tetragonal Hf4NbN5 [I4/m], neutral missing nitrogen atom (v(N)) (next to 5 Hf and 1 Nb), supercell of 30 atoms | PBEsol+DMFT | max. long-lived d moment (PM state) 0.123 μB | largest instantaneous d-shell magnetic moment 1.640 μB
tetragonal GaAl3As2Sb2 [P-4m2], neutral missing antimony atom (v(Sb)), supercell of 32 atoms | PBEsol (remark: doubtful) | net magnetic moment of the simulation cell (spin only) 0.282 μB | largest local magnetic moment (spin contribution) 0.040 μB
orthorhombic LaCuIn2 [Cmcm] | PET-OMat-S (machine-learned potential) (remark: without LO-TO splitting) | highest Γ-point phonon frequency 153 cm⁻¹
orthorhombic AGS [Pmn21] | PET-OMat-S (machine-learned potential) | formation energy from the elements -0.4 eV per atom; vs observed: AgGaS2 (I-42d): formation enthalpy -302.8 kJ/mol (298 K, EMF)
monoclinic Hg2MgBe2Se3Te2 [Cm] | M06-2X | median ħω of optical transitions 8.110 eV
tetragonal RuIr5Ga4 (110) [P4/mmm], d_slab = 8.0 Å | vdW-DF-cx (remark: doubtful: it includes the strain energy of another functional's geometry) | surface energy γ 2.2 J/m2
tetragonal Sc5CN4 [I4/m] | PET-OMAD-S (machine-learned potential) | formation energy from the elements -1.7 eV per atom
CdZn3Te4 [R3m], neutral Cu interstitial, 32-atom cell, from the pure elements | r²SCAN+D3(BJ)-ATM+SOC (remark: doubtful: it includes the strain energy of another functional's geometry) | ΔEf 2.2 eV
monoclinic TaTiNb5V5 [P2/m] | PBEsol | formation energy from the elements 0.1 eV per atom
WCo2Pt [I-4m2] | PBEsol | magnetic moment 0.3 μB/atom
cubic Cd4STe3 [P-43m] | SCAN (remark: doubtful: it includes the strain energy of another functional's geometry) | formation energy from the elements -0.5 eV per atom
In4Al3P3As4 [Cm], Ge substituting for Al (site 2 of 3), 1 in 9 | LDA | computed highest occupied to lowest unoccupied eigenvalue gap 0.000 eV
orthorhombic Nb8Ge [Fmmm] | HISS | computed VBM–CBM gap 0.0 eV
trigonal NaBaGaF6 [P312], neutral hydrogen in an interstitial position (H(i)), supercell of 27 atoms | RS-DDH | computed largest energy gap near the Fermi level 8.760 eV | computed highest occupied to lowest unoccupied eigenvalue gap 8.760 eV | net magnetic moment of the simulation cell (spin only) 1 μB | largest local magnetic moment (spin contribution) 0.856 μB
orthorhombic Ag2GeS2Se [Cmc21] | HSE06 | lattice constant a 12.03 Å | b-axis lattice constant 7.151 Å | lattice constant c 6.654 Å | density 5.005 g/cc | mean NN distance 2.342 Å | shortest interatomic distance 2.183 Å
tetragonal Ba8AgAs5 [I-4], neutral silver-on-arsenic antisite defect (Ag(As)) (site 2 of 2), 28-atom cell, chemical potentials of the pure elements | HSE06 (remark: doubtful: it includes the strain energy of another functional's geometry) | ΔEf 3.1 eV